{"formula": "ZnAl", "sg": "P4/nmm", "case": "(100) facet, 9.8 Å thin film", "xc": "optB88-vdW", "remark": "doubtful", "density of electronic states g(E) within roughly 0.2 eV on either side of the Fermi level [states/eV per atom]": 0.300}
{"formula": "Hf3Ir2RhAl3", "sg": "P-62m", "case": "(10-10) facet, 18.6 Å thin film", "xc": "MS-PBEl", "work function Φ [eV]": 4.07}